Calculated properties

We ran r2SCAN on HSE06 geometries on a calcium–chlorine defect pair (Ca<sub>Zr</sub>–Cl<sub>O</sub>) in baddeleyite (zirconia) (charge -2, spin 1/2, on the O site with 3 Zr at a mean 2.09 Å, about C1 symmetry, nucleus: Zr with 7 O at 2.07 to 2.29 Å, 3.11 Å from the atom with the most spin) (remark: not checked against measurements) and found that its quadrupole interaction constant eQV_zz/h for zirconium-91 is 11.2 MHz.